First-principles data

cubic BAs (F-43m), F on As's site, neutral, F relaxed off the site, 1e20 defects/cm³ by r2SCAN + T-matrix and Boltzmann transport (remark: this method missed its lab check) → mean defect-induced phonon scattering rate at 1.5 THz 1.4 ns⁻¹, mean defect-induced phonon scattering rate at 2 THz 5.3 ns⁻¹, mean defect-induced phonon scattering rate at 3 THz 89 ns⁻¹, mean defect-induced phonon scattering rate at 4 THz 100 ns⁻¹, mean defect-induced phonon scattering rate at 6 THz 90 ns⁻¹, mean defect-induced phonon scattering rate at 8 THz 91 ns⁻¹
amorphous HfO₂ with 6.7×10¹⁴ OH/cm², tetrakis(dimethylamido)hafnium adsorbed on a full inhibitor layer of methanesulfonic acid (bound by MeSO3H + OH* → CH3SO3* + H2O; 4.2 per nm²), less one molecule per cell,, 1.19 nm² supercell, gas pressure 10 Pa by transition-state theory on r2SCAN+rVV10 (remark: not checked against measurements; one patch of a glass that a learned potential made; the reference layer relaxed to a lower form; with estimated vibrations) → common logarithm of the fraction of sites occupied by the intact molecule at equilibrium at 250 °C, disregarding reactions -7.4
diamond cubic Si, complex formed by a lattice vacancy and interstitial H, net spin moment: 1 μB for charge 0, 2 μB for charge -1 by DFT (r2SCAN) (remark: the spin is unsure; such values missed their lab check) → energy released on relaxing charge state 0 from the equilibrium geometry of charge state -1 to its own 0.17 eV, Huang–Rhys factor in charge state 0, starting from the geometry of charge state -1 13, effective vibrational quantum ħΩ at charge 0 along the generalized coordinate Q between charge states 0 and -1 13 meV, energy released on relaxing charge state -1 from the equilibrium geometry of charge state 0 to its own 0.19 eV, Huang–Rhys factor in charge state -1, starting from the geometry of charge state 0 14, effective vibrational quantum ħΩ at charge -1 along the generalized coordinate Q between charge states 0 and -1 14 meV
O vacancy in a sandwich of monoclinic HfO₂(001) between TiN(111) electrodes, d = 2.1 Å from the electrode's outermost plane, interface 1, 2 Hf + 1 Ti coordination, 6.3×10¹³ cm^-2 by DFT (r2SCAN) (remark: one site in one model) → Bader charge transfer from defect to electrode, in electrons gained by the electrode -0.06, shortest distance d(Hf–Ti) across the vacancy site 2.94 angstrom
O-precovered Ru(0001) (0.25 ML, hcp sites, 2×2), As atom (bonded to 3 H, and to Ru of the surface) of intact adsorbed AsH3, at a coverage of 0.99/nm² by r2SCAN on r2SCAN+rVV10 geometries (remark: at best metastable, as a reacted form is lower) → Bader charge on As in the ground state 0.79 e, final-state partial charge on As from Bader analysis, including the charge of the core hole 0.47 e, Bader electrons gained by the adsorbate upon core-hole creation (overestimates the charge transfer) 0.70
non-crystalline In–Ga–Zn oxide with [In]:[Ga]:[Zn] = 4:1:1, O atom (bonded to 3 In and 1 Ga; 2.68 Å from the defect) at an O vacancy holding one H (charge +1; as H on metal; the missing O was bonded to 4 In; nearest metals In at 2.0 Å, In at 2.1 Å, In at 2.2 Å, In at 2.8 Å and In at 3.7 Å) by LAK on r2SCAN geometries (remark: such values missed their lab check; a learned potential made the glass) → ¹⁷O QCC (C_Q) 1.95 MHz
OH/H-terminated GaAs(110) (one OH on each top-layer Ga, one H on each top-layer As), Cl atom (in Cl3Hf; bonded to Hf; Cl-Hf 2.36 Å) of the adsorbed product of the step O-H* + HfCl4 → O-HfCl3* + HCl, at a coverage of 0.74/nm² by HSE06 ΔSCF on r2SCAN+rVV10 geometries (remark: not checked against measurements; the surface is metastable, as it has a lower form; the product may have lower forms) → Cl 2p3/2 binding energy shift relative to Cl bonded to Hf in gas-phase HfCl₄ -3.01 eV
loss of H⁺ from [Ru(NH₃)₃(H₂O)₃]²⁺ to form [Ru(NH₃)₃(OH)(H₂O)₂]⁺ in aqueous solution by LC-ωPBE-D3(BJ)/SMD//B3LYP-D4 with no outer waters and a literature proton hydration energy (remark: the same calculation in ωB97M-V/SMD missed its lab check; the method's mean absolute error on like measurements is 4.1 log units) → −log Ka at 25 °C 16.5
Y–Ce co-doped polar o-phase ZrO₂ (Pca2_1) with Y on 12.5% and Ce on 6.25% of cation sites, compensated by vacancies on 3.12% of O sites, zero pressure, single Zr₂₆Y₄Ce₂O₆₂ SQS realization, uniform (no nucleation or domain walls) switching through the tetragonal phase by r2SCAN+rVV10 (remark: the polar phase is strongly distorted; includes an atom's hop to another site) → transition-state cell volume normalized per cation site 34.69 Å³, calculated band gap Eg (at the transition state) 2.17 eV
second transition state in the aqueous cleavage of the Ge-H bond of Ge(SiH3)3-H (a cluster model of SiGe) by F⁻, 3 further explicit waters, etchant at 1 mol/L, direct path with no adduct; at this point: H transfer by B3LYP-D4/C-PCM → interatomic distance r(Ge-H) for the bond to the departing group 3.770 angstrom, magnitude of the imaginary frequency ν‡ 1129 cm⁻¹
t-phase (P42/nmc) ZrO₂ with Si dopants on 12.5% of cation sites filling adjacent cation planes in turn, planes normal to c in the polar phase, relaxed lattice, Zr₂₈Si₄O₆₄ simulation cell by r2SCAN+rVV10 (remark: not checked against measurements) → pseudocubic lattice parameter, shortest axis 5.011 angstrom, intermediate pseudocubic lattice parameter 5.040 angstrom, longest pseudocubic lattice constant 5.228 angstrom
vapor-phase ligand metathesis of MoF₆ with SiH₂I₂ giving MoF₅I and SiH₂FI by transition-state theory with Eckart tunneling on PBE0-D3(BJ)//ωB97X-D3(BJ) (remark: not checked against measurements) → common logarithm of the high-pressure limiting rate coefficient in cm³ molecule⁻¹ s⁻¹ at 100 °C -28.5, common logarithm of the high-pressure limiting rate coefficient in cm³ molecule⁻¹ s⁻¹ at 200 °C -25.6, common logarithm of the high-pressure limiting rate coefficient in cm³ molecule⁻¹ s⁻¹ at 300 °C -23.7, common logarithm of the high-pressure limiting rate coefficient in cm³ molecule⁻¹ s⁻¹ at 400 °C -22.4